First-principles data

| compound | symmetry | method | remark | energy relative to the I-4m2 structure [meV/atom] |
|---|---|---|---|---|
| wurtzite SiGe | P63mc | GFN1-xTB (tight binding) | - | -407.3 |
| alpha-quartz GeO2 | P3221 | r2SCAN meta-GGA | doubtful: it includes the strain energy of another functional's geometry | -28.71 |
| CuNiLi2O4 | P2/m | r2SCAN meta-GGA | doubtful: it includes the strain energy of another functional's geometry | -20.95 |
| VTiO4 | Imm2 | SCAN | doubtful: it includes the strain energy of another functional's geometry | -16.53 |
| SiPb | F-43m | DFT (PBE) | doubtful: it includes the strain energy of another functional's geometry | -115.7 |
| SnSi2 | I4/mmm | PW91 | doubtful: it includes the strain energy of another functional's geometry | 266.3 |
| SiIn | Fm-3m | r²SCAN+D3(BJ) | doubtful: it includes the strain energy of another functional's geometry | -9.68 |
| zinc-blende Sn0.5Ge0.5 | - | PET-OMat-S (machine-learned potential) | - | -130.6 |